DFT results

compound & symmetry & system & functional & remark & result \\
\hline
interstitial In near the interface of amorphous SiO2 on amorphous InGaZnO4 (model 2) & - & 3.7 Å into the amorphous SiO2 from interface 2, bonded to 4 O at charge +3, bonded to 1 O at charge +1 & HISS & one site in one model; shallow levels aren't counted; includes a wider rearrangement of the stack & q(E$_{F}$ = E$_{VBM}$), a-InGaZnO$_{4}$ 3 e; stable charge state with the Fermi level at the conduction band minimum of a-InGaZnO$_{4}$ 1 e \\
ZrSiO4 & I41/amd & Y on Zr's site, net spin 2 μB at charge +1 and 1 μB at charge 0 & DD-r2SCAN & - & (0/1+) level relative to the valence band maximum 0.72 eV; (0/1+) level's depth below the conduction band minimum 6.96 eV \\
bare Ni(111) & - & ordered monolayer of the phosphonic acid C6H7O3P (R-PO(OH)2 → RPO3H* + ½ H2, R = phenyl) & BEEF-vdW on rev-vdW-DF2 geometries & not checked against measurements; a small difference, which magnifies errors & reaction energy ΔE$_{r}$ per molecule inserted into the monolayer (from 3.21 to 3.85 molecules/nm², negative if downhill) -2.1 eV; reaction energy ΔE$_{r}$ per molecule inserted into the monolayer (from 3.85 to 4.81 molecules/nm², negative if downhill) 0.3 eV \\
a-InGaZnO (In:Ga:Zn = 10:1:1) & - & In atom (bonded to 5 O; 3.03 Å from the defect) at interstitial H (charge +1; as a hydroxyl; nearest metals Zn at 2.5 Å, In at 2.8 Å, In at 2.9 Å, In at 2.9 Å and In at 3.0 Å) & r2SCAN & not checked against measurements; a learned potential made the glass; without the cell's charged background, about 0.2 eV higher per unit of positive charge; with the core hole its sign may differ & initial-state ΔBE(In 1s) vs. the In mean in the defect-free film -0.07 eV; In 1s BE shift (initial state only, same atom, defective minus pristine) 0.26 eV \\
breaking of the Si-O bond in a cluster model of SiO$_{2}$, SiF$_{3}$-OSiH$_{3}$, on reaction with HF in the aqueous phase & - & with 6 extra explicit water molecules and 1 M etchant, via an associative route & LC-ωPBE-D3(BJ)/SMD//B3LYP-D4 & this method missed its lab check; in ωB97M-V/SMD it lies below a neighboring minimum, so is no barrier from that side & ΔG(TS3, H transfer) vs. separated reactants at 25 °C -7.8 kJ/mol \\
OH-terminated α-cristobalite SiO$_{2}$(101) with 4.9 single Si-OH groups per nm² & - & band of the rock of CH3 bonded to Ga (the lower in wavenumber of 2 such; 2 modes per cell) at the reacting site after the step Hf-O-H* + GaMe3 → Hf-O-GaMe2* + CH4 (earlier: HfCl4 binds at O-H and loses Cl as HCl, then H2O replaces the grafted group's Cl with OH, releasing HCl (three times)), 1.6 nm² supercell & r2SCAN+rVV10 & such values missed their lab check in r2SCAN+rVV10; the product may have lower forms & harmonic band position averaged over modes with intensities as weights 691 1/cm; harmonic frequency with H replaced by D 520 1/cm \\
alpha-alumina & R$\bar{3}$c, no. 167 & Cr$_{Al}$ center, charge +2, spin 1/2, about C1 symmetry, nucleus: O with 1 Cr at 1.68 Å and 3 Al at 1.99 to 2.23 Å, 1.68 Å from the atom with the most spin & r2SCAN on HSE06 geometries & in a test radical the isotropic part was over 25% off the all-electron value & a$_{iso}$(¹⁷O) 12.1 MHz; ¹⁷O dipolar hyperfine coupling T (A∥ = a$_{iso}$ + 2T) 5.83 MHz \\
NH$_{2}$OH-induced Ga-O bond rupture in the Ga(OH)$_{2}$(H$_{2}$O)-OGa(OH)$_{2}$(H$_{2}$O) cluster model of Ga$_{2}$O$_{3}$ in aqueous media with the reagent's O as the donor atom & - & with 3 extra explicit water molecules and 1 M etchant, route where the new group first attaches to the metal & LC-ωPBE-D3(BJ)/SMD//B3LYP-D4 & this method missed its lab check; includes the metal's uptake of water; the metal may hold too few waters; forms with a further bridge, which can be much lower, were left out & Gibbs free energy of the first transition state (Ga-O bond formation and H transfer) relative to the separated reactants at 25 °C 11.6 kJ/mol; Gibbs free energy of the intermediate (bond intact, new non-water ligand on the metal) relative to the separated reactants at 25 °C -14.0 kJ/mol; G(TS2) − G(separated reactants) for the Ga–O bond-breaking step at 25 °C 15.3 kJ/mol \\
wurtzite GaN & P63mc & In on Ga's site next to a vacancy of Ga, net spin 2 μB at charge -1 and 1 μB at charge -2, in a metastable form at charge -2 & HSE06 & - & (2-/1-) level relative to the valence band maximum 1.87 eV; (2-/1-) level's depth below the conduction band minimum 1.34 eV \\
MgO & Fm-3m & B on Mg's site next to Li on Mg's site, charge -1, spin 1/2, about Cs symmetry, nucleus: O with 5 Mg at 1.96 to 2.05 Å, 2.75 Å from the atom with the most spin & r2SCAN on HSE06 geometries & in a test radical the isotropic part was over 25% off the all-electron value & a$_{iso}$(¹⁷O) -47.3 MHz; ¹⁷O dipolar hyperfine coupling T (A∥ = a$_{iso}$ + 2T) -4.95 MHz \\
TiSi$_{2}$(111) surface reaction Si$_{3}$H$_{8}$* → SiH$_{3}$SiHSiH$_{3}$* + H* (C54 structure, Si-terminated slab, 8.8 at./nm² of preadsorbed Br) & - & 1.36 nm² surface supercell & optB88-vdW//rev-vdW-DF2 & the same calculation in rev-vdW-DF2 missed its lab check on clean surfaces' barriers; the layer has a lower arrangement that the search missed; the surface itself rearranges; counts from the reactant's rearranged layer; the top may be too high, as its layer is in a higher form than the reactant's; the search may have missed a lower arrangement of the layer; may include a further rebuilding of the surface; the layer is metastable & E$_{a}$,app (from the gas-phase reactant) 1.69 eV \\
one additional N atom incorporated in an amorphous Ta$_{75}$Si$_{25}$ matrix & - & averaged over structural models, half occupation of the deepest site at equilibrium with ideal-gas N$_{2}$ & PBEsol on rescaled r2SCAN geometries & not checked against measurements; the glass itself settled at a site, which makes this unsure; a most stable site has a host atom moved to another place, and a lower one may have been missed; a learned potential made the glass & log₁₀[p$_{gas}$(25 °C)/bar] -98.8; log₁₀[p$_{gas}$(100 °C)/bar] -77.1; log₁₀[p$_{gas}$(400 °C)/bar] -38.7 \\
cubic Sc2O3 & Ia-3 & Al on Sc's site next to N on O's site, in its lowest form at each charge & r2SCAN & the pair may not be bound; not checked against measurements & (1-/0) level relative to the valence band maximum 1.72 eV; shift per unit pressure of the (0/-1) defect level measured from the valence band edge, E$_{T}$ − E$_{V}$ 7 meV/GPa; pressure coefficient of the depth of the (0/-1) charge transition level below the conduction band edge 1 meV/GPa \\
polar Pca2_1 Hf$_{0.5}$Zr$_{0.5}$O$_{2}$(001) slab between the (110) faces of two molybdenum electrodes shorted together & - & 8 cation planes thick, ordered alloy, bcc Mo strained to fit the film, abrupt single-domain model, polarization counted from cubic fluorite, with V in place of all the outermost cations and 1/2 O added for each outermost cation at its top interface, polarized toward the top interface & RPBE on r2SCAN+rVV10 geometries & not checked against measurements; sensitive to spin & top-contact Schottky barrier for electrons minus that of the stoichiometric contact 0.76 eV \\
HfSiO4 & I41/amd & Al on Si's site next to Y on Hf's site, charge -1, spin 1/2, about Cs symmetry, nucleus: Al with 4 O at 1.70 to 1.79 Å, part of the defect, 1.79 Å from the atom with the most spin & HSE06 & - & Voronoi atomic spin population ρ -0.005 electrons; s-orbital spin population in the atom's PAW sphere -0.003 electrons; PAW-sphere p spin population of the atom -0.006 electrons \\
the reaction CH3CH* → CH2CH* + H* on Hf/N-terminated HfN(100) & - & - & rev-vdW-DF2 & - & C-H separation at the saddle point for the dissociating bond 1.66 Å; absolute value of the transition-state imaginary frequency, frozen slab 690 1/cm; net Bader charge on the adsorbate in the activated complex -1.09 e; change in forward activation energy on including zero-point energy -0.10 eV \\
Al$_{3}$Ni$_{2}$ & P$\bar{3}$m1, no. 164 & dissolved Zr, rich limits from the elemental reference phases or the onset of spontaneous vacancy formation, neglecting secondary compound phases & r2SCAN & this method missed its lab check; this route is in doubt & equilibrium E$_{a}$ for Ni-vacancy-assisted diffusion from the ground-state site, Ni-rich 6.82 eV; equilibrium E$_{a}$ for Al-vacancy-assisted diffusion from the ground-state site, Ni-rich 2.75 eV; equilibrium E$_{a}$ for Ni-vacancy-assisted diffusion from the ground-state site, Al-rich 2.58 eV; equilibrium E$_{a}$ for Al-vacancy-assisted diffusion from the ground-state site, Al-rich 3.84 eV \\
c-boron nitride & - & helium hopping between interstitial positions, path: the lowest for long-range travel, charge 0 & r2SCAN & not checked against measurements & lowest principal component of the activation elastic dipole tensor, transition state minus the orientation average of the ground state (positive if the crystal expands) -10.4 eV; ΔP$_{2}$ (ΔP$_{1}$ ≤ ΔP$_{2}$ ≤ ΔP$_{3}$), principal values of the saddle-point elastic dipole minus the orientation-averaged ground-state dipole, positive = expansive 10.9 eV; maximum eigenvalue of the elastic dipole difference P$_{saddle}$ − ⟨P$_{gs}$⟩, with ⟨ ⟩ the average over orientations (positive = expansive) 10.9 eV \\
amorphous gallium zinc oxide (2:1 Ga:Zn) with one O replaced by F & - & O site originally coordinated by two Ga at 1.84 and 1.88 Å and one Zn at 1.96 Å & HSE06 (relaxed in HSE06) & a learned potential made the glass; not checked against measurements; one site in one model; includes a lasting rearrangement of the glass & ΔE for filling V_O with ½F$_{2}$ (q = 0 → +1, E$_{F}$ = E$_{CBM}$, negative if favorable) -4.20 eV; ΔE for filling V_O with ½F$_{2}$ (q = +2 → +1, E$_{F}$ = E$_{CBM}$, negative if favorable) -5.46 eV \\
cleavage of the Si–Si bond in the Si cluster model SiH$_{2}$(SiH$_{3}$)-SiH$_{3}$ by aqueous HF$_{2}$⁻ & - & +1 explicit H2O, [etchant] = 1 M, associative route & ωB97M-V/SMD//B3LYP-D4 & this method missed its lab check; with so few waters the barrier may be far off & maximum Gibbs energy rise from the reactants or any minimum to a later transition state at 25 °C 109.0 kJ/mol; per-bond log10 TST rate (rate in s⁻¹) for 1 M etchant at T = 25 °C -6.3; log10 k$_{Eyring}$ (second order, per bond, k in L mol⁻¹ s⁻¹, dilute limit, 25 °C) -6.3 \\
3C-gallium phosphide & - & Nb$_{Ga}$ center, charge +1, spin 1/2, about D2d symmetry, nucleus: Nb with 4 P at 2.42 Å, part of the defect and with the most spin & PBEsol on HSE06 geometries & transition-metal guests' couplings missed their lab check; much of the isotropic part may be the PAW potential's error; the PAW potential put a test molecule's isotropic part far off; the orbital term is left out, and may be large & isotropic hyperfine parameter a(⁹³Nb) -20.7 MHz \\
reaction Ir(C2H4)2(Cp)* + O* → Ir(cyclo[CCHCHCHCH])(C2H4)2* + OH* on Ir(111) precovered with 7.4 O per nm² & - & 1.61 nm² surface supercell & rev-vdW-DF2 & this method missed its lab check on clean surfaces' barriers; the clean surface was searched harder than the layer; the clean surface's cell may differ in width & coverage-induced shift of the transition-state energy from its clean-surface value, both relative to the gas phase 0.52 eV \\
ferroelectric lithium niobate & - & Y$_{Nb}$ center & r2SCAN with HSE06 band edges & less sure for a partly filled d or f shell; the host's gap is unsure; the carriers probably lie mostly on the host's atoms & (2-/0) level relative to the valence band maximum 1.42 eV; (2-/0) level's depth below the conduction band minimum 3.61 eV \\
β-Si3N4(0001) with 6.0 OH and 6.0 NH per nm², after adsorbing 4.0 HF per nm² & - & removal of one surface atom as NH3(g), 1.50 nm² cell & RPBE//r2SCAN+rVV10 & not checked against measurements; a rebuilt layer, which a real surface needn't reach; an upper bound; the starting surface has a lower form & ΔE$_{rem}$ (minimum over sites found, any ligands supplied by the surface) 0.14 eV \\
reactant complex of the gas-phase oxidative addition Ir(C2H4)(acac) + CH3OH → IrH(C2H4)(CH3O)(acac) & - & singlet; acac: acetylacetonate & PW6B95-D3(BJ)//ωB97X-D3(BJ) & not checked against measurements & ΔH(298 K) relative to separated reactants -116.8 kJ/mol \\
one zirconium atom incorporated on the iridium sublattice of IrSi at 0.6 Å below the silicon-terminated (011) face & - & cell edges b₀ < a₀ < c₀, Zr sits off the site in the optimized structure & RPBE on rescaled rev-vdW-DF2 geometries & the same calculation in rev-vdW-DF2 missed its lab check on pure metals & Zr_Ir defect formation energy with chemical potentials from solid Zr and solid Ir 0.09 eV \\
reaction Sc(MeCp)2* → Sc(MeCp)* + (MeCp)* on Sc/Si-terminated ScSi(010) (axes c < a < b) & - & - & optB88-vdW//rev-vdW-DF2 & the same calculation in rev-vdW-DF2 missed its lab check; a much lower path may exist; DFT didn't follow the whole path & intrinsic activation energy of the surface step, from the adsorbed reactant 1.39 eV \\
the reaction SiI3CH3* → CH3* + SiI3* on Si-terminated HfSi(210) (axes b < c < a) & - & - & harmonic transition-state theory on RPBE//rev-vdW-DF2 & it probably has a faster way to split; only an estimate, as no saddle converged & log10 of the reactive sticking coefficient at 300 °C -6.0 \\
a-InGaZnO (In:Ga:Zn = 1:3:6) & - & O atom (bonded to 1 In and 3 Zn; 3.54 Å from the defect) at an O vacancy holding two H (charge +2; as one H on metal and a hydroxyl; the missing O was bonded to 1 Ga and 3 Zn; nearest metals Ga at 1.6 Å, Zn at 2.1 Å, Zn at 2.1 Å, Zn at 2.6 Å and In at 3.4 Å) & HSE06 on r2SCAN geometries & such values missed their lab check; a learned potential made the glass & ¹⁷O QCC (C_Q) -2.66 MHz \\
(0001) LaF$_{3}$ & - & ligand transfer F* + Al(CH3)3 → CH3* + AlF(CH3)2, which hands CH3 to a top La atom (originally bonded to 9 F; already with 2 CH3 in place of as many F), surface unit cell of 1.33 nm² & RPBE//r2SCAN+rVV10 & r2SCAN+rVV10 missed its lab check on barriers; a higher saddle may lie on the way; the barrier may be largely the molecule's release from another site; the ligand ends on another atom & overall activation energy with desorption included, taken as the largest climb from any state to a later one 1.69 eV \\
the reaction 5 Ti(CH3)2Cp2(g) + 13 SiCl4(g) + 36 H2(g) → Ti5Si3(s) + 10 cyclo[CH(SiH3)CHCHCHCH](g) + 5 C2H4(g) + 52 HCl(g) & - & - & optB88-vdW//rev-vdW-DF2 & this method missed its lab check, putting depositions too far uphill & reaction energy (electronic) 50.89 eV; reaction Gibbs energy at 200 °C with all gaseous species at partial pressures of 1 bar 37.48 eV; reaction Gibbs energy at 300 °C with all gaseous species at partial pressures of 1 bar 34.78 eV; reaction Gibbs energy at 400 °C with all gaseous species at partial pressures of 1 bar 32.14 eV \\
perovskite BaTiO3 with 1 La for Ba and 1 N for O in 8 formula units & - & lowest arrangement found, stress-free, space group Cm, pseudocubic axes a ≤ b ≤ c & r2SCAN+rVV10 & not checked against measurements; the cell is polar, so this may be a frozen ferroelectric's response; includes local shifts around the defects & ionic dipole moment per unit volume from formal charges 22.2 μC cm⁻² \\